formula	space group	case	functional	remark	result
H-containing N_Si complex near the SiO2/Si(001) interface (model no. 2)	-	8.3 angstroms inside the silicon from interface 1	HSE	one site in one model	net spin polarization N↑ − N↓ in charge state +1 1 μ_B; largest atomic Hirshfeld spin population, on Si, charge state +1 0.43 μ_B
rutile titania	-	magnesium substitutional on titanium next to an oxygen vacancy, charge +1, spin 1/2, about C1 symmetry, nucleus: Ti with 5 O at 1.75 to 1.99 Å, 1.99 Å from the atom with the most spin	DD-PBE0 on HSE06 geometries	this charge is never the stable one	⁴⁷Ti Fermi contact term a_iso 4.31 MHz; dipolar hyperfine constant T for ⁴⁷Ti (A∥ = a_iso + 2T) -0.17 MHz; nuclear quadrupole coupling constant CQ of ⁴⁷Ti 54.0 MHz; spin density integrated over the atom's Voronoi cell -0.031 electrons
amorphous phase of In-Ga-Zn-O with 1:2:1 cation stoichiometry	-	Zn atom (bonded to 4 O at 1.91 to 2.03 Å), quenched structure 6, no defects	HSE06 on r2SCAN geometries	such values missed their lab check; a learned potential made the glass	zinc-67 quadrupolar coupling C_Q 14.2 MHz
amorphous In-Ga-Zn oxide (In:Ga:Zn = 10:1:1)	-	In atom (neighbours O at 2.08, 2.12, 2.13, 2.16 and 2.19 Å; nearest metal In at 3.07 Å; 2.2 Å from the defect) at an O vacancy (charge +1; the missing O was bonded to 2 In and 1 Ga; nearest metals In at 1.8 Å, In at 2.2 Å, Ga at 2.8 Å, In at 3.2 Å and In at 3.5 Å)	HSE06 on r2SCAN geometries	not checked against measurements; a learned potential made the glass; it may ionize in a larger cell; this method's Ga and In couplings were 30 to 70% too small in two measured radicals; the isotropic part lacks core polarization; this form is never the stable one in HSE06	isotropic hyperfine constant A_iso of ¹¹⁵In 138 MHz; principal value of A(¹¹⁵In) with the smallest magnitude 124 MHz; principal hyperfine parameter Aii of ¹¹⁵In (second largest in magnitude) 127 MHz; principal value of A(¹¹⁵In) with the largest magnitude 164 MHz
θ-aluminium oxide	-	interstitial nickel diffusion, path: the lowest for long-range travel along one line, charge 0	HSE	not checked against measurements	lowest principal component of the activation elastic dipole tensor, transition state minus the orientation average of the ground state (positive if the crystal expands) -3.4 eV; middle principal value of the elastic dipole difference between the transition state and the orientational average of the ground state, positive for expansion -1.6 eV; ΔP_max, largest principal elastic dipole of the transition state after subtracting the orientation-averaged ground-state dipole (positive for dilatation of the crystal) 1.5 eV
elementary step SiH3CH3* → CH3* + SiH3* on the Si-terminated C54-TiSi2(111) slab bearing 10.3 Cl per nm²	-	lateral cell area: 1.36 nm²	optB88-vdW//rev-vdW-DF2	the same calculation in rev-vdW-DF2 missed its lab check on clean surfaces' barriers; the layer has a lower arrangement that the search missed; the barrier may be too high, as the path starts above the reactants' lowest state; the surface itself rearranges; counts from the reactant's rearranged layer; the top may be too high, as its layer is in a higher form than the reactant's; may include a further rebuilding of the surface; it binds differently on the clean surface	change in transition-state energy from the clean surface, with both energies relative to the gas 2.23 eV
clean (010) surface of β-Ga2O3	-	C atom (bonded to 3 F and C; C-F 1.32 to 1.41 Å, C-C 1.50 Å) of intact adsorbed hexafluoroacetylacetone (enol), coverage = 0.73/nm2	r2SCAN+rVV10	the surface is metastable, as it has a lower form; at best metastable, as a reacted form is lower; a bond of the surface opens	vertical distance above the highest heavy atom of the adsorbate-free surface 2.7 Å
amorphous In-Zn oxide (In:Zn = 1:2)	-	O atom (bonded to 2 In and 2 Zn; 2.81 Å from the defect) at an O vacancy holding one H (charge +1; as H on metal; the missing O was bonded to 2 In and 2 Zn; nearest metals Zn at 2.0 Å, In at 2.1 Å, Zn at 2.1 Å, In at 2.5 Å and Zn at 2.9 Å)	r²SCAN	not checked against measurements; a learned potential made the glass; without the cell's charged background, about 0.2 eV higher per unit of positive charge; with the core hole its sign may differ	O 1s binding energy shift without final-state effects, relative to the O average in the defect-free film 0.12 eV; initial-state ΔBE(O 1s) vs. the same atom without the defect 0.26 eV
amorphous phase of In-Ga-Zn-O with 3:2:1 cation stoichiometry	-	O atom (of a hydroxyl; neighbours In at 2.12 Å (which has 6 O), In at 2.26 Å (6 O); H at 0.976 Å; 0.98 Å from the defect) at interstitial H (charge +1; as a hydroxyl; nearest metals Ga at 2.5 Å, In at 2.6 Å, In at 2.7 Å, In at 2.8 Å and In at 2.8 Å), broadened by 1 eV, energy scale aligned to the experimental peak of ZnO	LAK with a full core hole on r2SCAN geometries	such values missed their lab check; a learned potential made the glass	oxygen K-edge XAS onset (0.25 Mb cross-section threshold) 533.61 eV; centre of gravity of the oxygen K-edge X-ray absorption spectrum over 528–548 eV 539.42 eV; O K-edge XANES peak energy (peak 1 of 3) 536.4 eV; O K-edge XAS peak position (peak 2 of 3) 539.7 eV; oxygen K-edge NEXAFS peak position (3rd peak out of 3) 546.6 eV
bare (111)-oriented iridium surface	-	F atom (in F5W; bonded to W, and to Ir of the surface; one of 2 alike) of the adsorbed product of the step WF6 → WF5* + F*, coverage = 0.98/nm2	RPBE ΔSCF on r2SCAN+rVV10 geometries	its lab check passed, but had no case like this; the product may have lower forms	F 1s BE (vs. EF, one-point calibration to experiment) 683.90 eV
orthorhombic antipolar HfO2 (space group No. 61, Pbca) containing erbium on 6.25% of its cation sites and charge-balancing oxygen vacancies on 1.56% of its O sites	-	lattice-matched to the polar phase's (001) plane under 0% biaxial strain, own minimum-energy orientation, cation disorder from a single Hf30Er2O63 SQS	HSE06 on r2SCAN+rVV10 geometries	not checked against measurements; 4f levels left out	highest occupied energy level vs. that of the ferroelectric Pca2_1 film, aligned on the anions -0.12 eV; conduction band minimum relative to that of the polar Pca21 film (aligned at the anions) 0.46 eV
(100) facet of HfF4	-	reaction Hf(OH)* + 3 F* → Hf vacancy + HfF3(OH)(g) at a top Hf atom (originally bonded to 6 F), A = 1.52 nm² per surface cell	RPBE//r2SCAN+rVV10	not checked against measurements	desorption energy of the volatile etch product 1.07 eV
a shorted capacitor of wurtzite Al0.67Sc0.33N (0001) between Pt(111) electrodes	-	8 cation planes thick, ordered alloy with zigzag chains of the rarer cation, fcc Pt strained to fit the film, abrupt single-domain model, polarized from bottom to top, with one N vacancy in the layer of cation plane 7 from the bottom, one per 55 Å², neutral cell	PBEsol with a finer k-mesh on r2SCAN+rVV10 geometries	not checked against measurements	uncorrected energy cost of creating a vacancy, taking N2 at 0 K as the reference state 3.38 eV
wurtzite aluminum nitride	-	chromium substitutional on aluminum, charge -1, spin 2, about C3v symmetry, nucleus: Cr with 4 N at 2.03 to 2.07 Å, part of the defect and with the most spin	PBEsol on HSE06 geometries	-	spin density integrated over the atom's Voronoi cell 3.399 electrons
C	Fd-3m	Mg on C's site next to Sn on C's site, charge -1, spin 1/2, about C1 symmetry, nucleus: Mg with 9 C at 1.82 to 2.07 Å and 1 Sn at 2.30 Å, part of the defect, 1.82 Å from the atom with the most spin	HSE	-	spin density integrated over the atom's Voronoi cell 0.016 electrons; s contribution to the site's PAW-sphere spin magnetisation -0.001 electrons; atomic d spin population ρd (PAW sphere) 0.014 electrons
hydroxylated bixbyite Y2O3(111) (3.1 bridging OH nm⁻²)	-	reaction O-H* + InMe3 → O-InMe2* + CH4 (first ligand exchange), lateral cell area of 1.94 nm²	ωB97M-V//r2SCAN+rVV10	not checked against measurements	E_ads of the unreacted molecule (negative = bound) -1.96 eV; E(separated products) − E(separated reactants) -1.62 eV; E_rxn with the gaseous product still adsorbed, relative to the separated reactants -1.83 eV; E_des (product) 0.21 eV